First-principles data

aqueous [CoF2(OH)(H2O)]⁻, tetrahedral, quartet
functional: B3LYP-D4/C-PCM with no outer waters
largest harmonic wavenumber: 3822 cm-1

[Zn(CH$_2$N$_5$)(H$_2$O)$_5$]⁺(aq), octahedral, singlet, ligand bound by 1 ring N; ligand, in any protonation state: 5-aminotetrazolate
functional: B3LYP-D4/C-PCM with no outer waters
largest harmonic wavenumber: 3828 cm-1

aqueous species Co(C$_2$H$_6$O$_2$)(H$_2$O)$_4$²⁺, octahedral, quartet, ligand bound by 2 alcohol OH, protonated at coordinated alcohol O ×2; ligand, in any protonation state: ethylene glycol
functional: B3LYP-D4/C-PCM with no outer waters
largest harmonic wavenumber: 3827 cm-1

[B(C$_6$H$_4$O$_2$)(OH)$_2$]⁻(aq), tetrahedral, singlet, ligand bound by 2 phenolic O; ligand, in any protonation state: catecholate
functional: B3LYP-D4/C-PCM with no outer waters
largest harmonic wavenumber: 3826 cm-1